DFT (r2SCAN) gives a (20-21)-oriented CoBeB surface in P-62m, No. 189 a specific surface energy of 2.2 J m-2.
phonons alone in r2SCAN, at 300 K gives Ti4In2B2C in R-3m (spin-orbit: if heavy) a phonon-limited electrical resistivity at 300 K (r2SCAN, including any spin-orbit correction) of 14.72 uOhm cm and an electron MFP at 300 K (r²SCAN, incl. SOC correction if any) of 14.2 nm.
DFT (r2SCAN) predicts that TiV<sub>5</sub>N<sub>3</sub> in Cm, No. 8 has a V/N of 11 A^3/atom.
DFT (r2SCAN) predicts that Ba3Pd3Al2 in P-62m has a principal EFG component V<sub>zz</sub> at Al of 3.42 10²¹ V/m², an asymmetry parameter of the electric field gradient at the aluminum site of 0.00 and a ²⁷Al quadrupolar coupling constant of 12.11 MHz.
DFT (PBEsol) gives SrGa<sub>4</sub>ThN<sub>6</sub> in Cm, No. 8 a calculated density of 6.84 g/cm³.
hybrid DFT (HSE06) predicts that wurtzite ZnS has a theoretical band gap of 3.5 eV. As measured, it has a band gap of 3.91 eV (2H, 2 K, gap at Gamma).
r2SCAN+rVV10 predicts that GaAlGe<sub>2</sub>Si<sub>4</sub>Te<sub>2</sub> in R3m, No. 160 has a theoretical lowest direct bandgap of 1.12 eV.
r2SCAN+D4 predicts that TeS in P3<sub>2</sub>21, No. 154 has a total magnetic moment per atom of 0.0 μ_B/atom.
Boltzmann equation in r2SCAN gives K<sub>2</sub>NiF<sub>6</sub> in R-3m, No. 166 (temperature: 300) an average lattice thermal conductivity at 300 K (r2SCAN) of 0.90 W m-1 K-1, a lattice thermal conductivity along the least conductive direction at 300 K (BTE, r2SCAN) of 0.65 W m-1 K-1, a κ<sub>ph</sub> anisotropy ratio (max/min, 300 K, r2SCAN-BTE) of 1.59, a mean fractional phonon linewidth at T = 300 K from r²SCAN Boltzmann transport calculations of 5.60 % and a r2SCAN BTE coherent share of κ<sub>lat</sub> at 300 K of 27.00 %.
DFT (r2SCAN) predicts that a (301)-oriented YSi<sub>3</sub> surface in I4/mmm, No. 139 has an electron work function of 4.0 eV.
r2SCAN+rVV10 gives a (20-21)-oriented MoTc surface in P-3m1, No. 164 a specific surface energy of 3.4 J m-2.
HSEsol predicts that NaYSnS4 in P2/c (remark: without LO-TO splitting) has a top zone-centre optical mode of 316 cm⁻¹.
r2SCAN+rVV10, from the optical spectrum gives La<sub>4</sub>Mg<sub>2</sub>N<sub>4</sub>S in P-3m1, No. 164 a plasma frequency of the Drude term of 3.58 eV.
r2SCAN+U gives V<sub>2</sub>WO<sub>6</sub> in P-31m, No. 162 a theoretical Kane energy at the minimum direct band gap of 0.08 eV, a theoretical optical absorption edge minus bandgap of 0.31 eV, an optical birefringence at 589 nm of 0.638 and a RI at 589 nm of 2.65.
r2SCAN+rVV10 predicts that Ta<sub>3</sub>N<sub>4</sub> in I4/mmm, No. 139 has a total magnetic moment per atom of 0.0 μ_B/atom.
r2SCAN+U gives Tb<sub>2</sub>Ni<sub>2</sub>O<sub>7</sub> in Fd-3m, No. 227 a compression modulus of 209 GPa.